{"compound": "a Si dangling bond (backed by three O) near the interface of SiO2 on Si0.75Ge0.25(110) strained to Si", "system": "4.3 Å into the amorphous SiO2 from interface 2, total charge 0, reaction: Si-Cl + H2O → Si-OH + HCl", "method": "HSE06 hybrid DFT", "remark": "one path at one site in one model; an end point may not be fully relaxed; not checked against measurements", "energy of the activated complex (ref. charge-neutral passivated site alone and free H2O) [eV]": 1.08, "relative energy of the final state (zero = neutral passivated site alone + H2O gas) [eV]": 0.59}